Calculated properties

DFT (PBEsol) run on Fe_4 supported on β-Si3N4 (10-10) with 4.5 NH2 per nm² and 4.5 NH per nm², lowest-energy geometry found, no chemical reaction with the support (remark: the same calculation in r2SCAN+rVV10 missed its lab check; an atom lies within the surface; rests on an intact structure that is metastable against reacting with the surface) finished: formation energy per atom relative to the bulk metal = 2.43 eV, E_bind per atom, free-atom reference (positive = stable) = 3.23 eV, energy cost of dividing into two surface-bound clusters with 2 and 2 atoms = 3.46 eV
r²SCAN+rVV10 run on Ag_n cluster (n = 5) on silylated α-cristobalite SiO2(101) (OSiMe3 coverage 2.4 nm⁻², OH coverage 2.4 nm⁻²), lowest-energy geometry found, no chemical reaction with the support (remark: this method missed its lab check; may include a change of the surface itself; an atom lies within the surface; the program warned about an electronic state; the flat form isn't level) finished: formation energy per atom relative to the bulk metal = 1.49 eV, E_bind per atom, free-atom reference (positive = stable) = 1.68 eV, energy cost of dividing into two surface-bound clusters with 3 and 2 atoms = 1.29 eV